First-principles data

Q: What does r²SCAN+rVV10 give for K2GaSb2 in Pnma?
A: The electron effective mass for density of states calculations is 1.3 m0, the NC (300 K) is 3.5e+19 per cm³, the energy offset of the second conduction band from the first is 0.28 eV, the hole effective mass is 3.5 m0, the hole density-of-states effective mass is 9.0 m0 and the valence band effective density of states Nv at room temperature is 6.7e+20 per cm³.

Task: estimate the HSE06 result for tavorite LiFe(SO4)F in P-1.
Answer: calculated Eg 4.18 eV

Task: estimate the r2SCAN result for Pd5ZnAs in P4/mmm.
Answer: interband part of Im ε(ω) at a photon energy of 0.5 eV 17, interband part of Im ε(ω) at a photon energy of 0.75 eV 26, interband part of Im ε(ω) at a photon energy of 1 eV 33, interband part of Im ε(ω) at a photon energy of 1.25 eV 39, interband part of Im ε(ω) at a photon energy of 1.5 eV 35 and interband part of Im ε(ω) at a photon energy of 2 eV 23

Q: What does r2SCAN give for Zr6AgSb2 in P-62m?
A: The shortest Zr–Ag distance is 2.75 Å and the shortest Zr–Sb distance is 2.96 Å.

Q: What does HSE06 give for TlMnH2Cl8 in C2/m?
A: The calculated Eg (direct) is 2.20 eV and the calculated band gap in the presence of spin-orbit coupling is 2.19 eV.

Q: What does r2SCAN give for Y2Pd2Ga3 in C2/m?
A: The intensity reflection coefficient at 450 nm is 49 %, the intensity reflection coefficient at 550 nm is 52 %, the intensity reflection coefficient at 633 nm is 60 % and the intensity reflection coefficient at 650 nm is 61 %.

Q: What does r2SCAN give for Sc2O2Se in P-3m1?
A: The bulk modulus B0 is 137 GPa.

Task: estimate the r2SCAN result for Rh2FeAl in P4/mmm.
Answer: Rh-site Vzz -2.16 ×10²¹ V/m², asymmetry parameter of the electric field gradient at Rh 0.47, Fe-site Vzz 2.42 ×10²¹ V/m², asymmetry parameter of the electric field gradient at Fe 0.00, Al-site Vzz 0.38 ×10²¹ V/m² and asymmetry parameter of the electric field gradient at Al 0.00